DFT results

tetragonal LaTeSe2O(100) [No. 129], 8.2 Å slab by GGA-PBEsol → work function φ 4.55 eV
Co5Se8 [F-43m], (001) surface, 14.5 Å film by DFT-LDA → work function φ 5.29 eV
Y$_2$SnN [R-3m], (11-20) face, 3.5-Å-thick slab by GGA-PBEsol → work function φ 2.75 eV
La$_6$Co$_2$Pd [P-31m], (11-20) face, 7.0-Å-thick slab by HSE → work function φ 2.69 eV